Simulation summary

## PrTa$_{2}$Si$_{2}$C (P4/mmm)
r²SCAN, with independent particles results
extinction coefficient κ of the film at a wavelength of 365 nm: 2.52
index of refraction of the film at 365 nm: 3.01

## Ta$_{3}$Co$_{2}$Ni$_{4}$Zn$_{3}$ (P$\bar{3}$m1)
r²SCAN, with independent particles results
extinction coefficient κ of the film at a wavelength of 365 nm: 2.83
index of refraction of the film at 365 nm: 3.39

## Zr$_{4}$TiO$_{5}$ (P31m)
r²SCAN+U with the gap of HSE06, with independent particles results
extinction coefficient κ of the film at a wavelength of 365 nm: 2.76
index of refraction of the film at 365 nm: 2.26

## RuTeSe (P2$_{1}$3)
r²SCAN+rVV10 with the gap of HSE06, with independent particles results
extinction coefficient κ of the film at a wavelength of 365 nm: 2.41
index of refraction of the film at 365 nm: 4.62

## Zr$_{2}$C (P4$_{2}$/mnm)
r²SCAN, with independent particles results
extinction coefficient κ of the film at a wavelength of 365 nm: 1.76
index of refraction of the film at 365 nm: 2.85

## WAlB MAB phase
r²SCAN, with independent particles results
extinction coefficient κ of the film at a wavelength of 365 nm: 2.42
index of refraction of the film at 365 nm: 4.13

## HgCdAs$_{4}$ (Pc)
r²SCAN+rVV10 with the gap of HSE06, with independent particles results
extinction coefficient κ of the film at a wavelength of 365 nm: 1.79
index of refraction of the film at 365 nm: 3.17

## Np$_{3}$O$_{8}$ (Pm)
r²SCAN with the gap of HSE06, with independent particles results
extinction coefficient κ of the film at a wavelength of 365 nm: 0.31
index of refraction of the film at 365 nm: 2.64

## Ba$_{6}$Pb$_{10}$Zr$_{5}$O$_{16}$S$_{10}$ (I4/mmm)
r²SCAN with the gap of HSE06, with independent particles results
extinction coefficient κ of the film at a wavelength of 365 nm: 2.07
index of refraction of the film at 365 nm: 3.74

## DyBiSbAsSe6 (P21/m)
r²SCAN with the gap of HSE06, with independent particles results
extinction coefficient κ of the film at a wavelength of 365 nm: 2.45
index of refraction of the film at 365 nm: 3.98

## MgHf$_{2}$RhPd$_{2}$Sb$_{3}$ (P3m1)
r²SCAN with the gap of HSE06, with independent particles results
extinction coefficient κ of the film at a wavelength of 365 nm: 2.49
index of refraction of the film at 365 nm: 3.68

## CaLa$_{4}$N$_{4}$ (I4/m)
r²SCAN, with independent particles results
extinction coefficient κ of the film at a wavelength of 365 nm: 1.19
index of refraction of the film at 365 nm: 2.37

## Re$_{8}$CuSi$_{5}$ (P4/mmm)
r²SCAN, with independent particles results
extinction coefficient κ of the film at a wavelength of 365 nm: 3.60
index of refraction of the film at 365 nm: 3.66

## BiWO2 (P2/c)
r²SCAN, with independent particles results
extinction coefficient κ of the film at a wavelength of 365 nm: 2.58
index of refraction of the film at 365 nm: 1.24

## half-Heusler TaPtGa
r²SCAN with the gap of HSE06, with independent particles results
extinction coefficient κ of the film at a wavelength of 365 nm: 4.16
index of refraction of the film at 365 nm: 4.09

## MgV$_{2}$Ir$_{3}$Sb$_{3}$ (Imm2)
r²SCAN with the gap of HSE06, with independent particles results
extinction coefficient κ of the film at a wavelength of 365 nm: 2.78
index of refraction of the film at 365 nm: 3.90